Crystal	Case	Theory	Remark	Result
Ru(acac)2(CO)2 adsorbed on Ru(0001) precovered with 12.6 Si per nm²	1.59 nm² cell, acac: acetylacetonate	optB88-vdW//rev-vdW-DF2	the same calculation in rev-vdW-DF2 missed its lab check on clean surfaces; the surface itself rearranges; an adsorbed state may be short-lived; the layer has a lower arrangement that the search missed; the search may have missed a lower arrangement of the layer	adsorption energy (negative if bound) -1.30 eV; change in adsorption energy from the clean surface (positive if weaker) 1.46 eV
Al(C2H5)3 adsorbed on Al-terminated θ-CuAl2(001) precovered with 3.3 (Cp) per nm²	1.83 nm² cell	rev-vdW-DF2	this method missed its lab check on clean surfaces	adsorption energy (negative if bound) -1.01 eV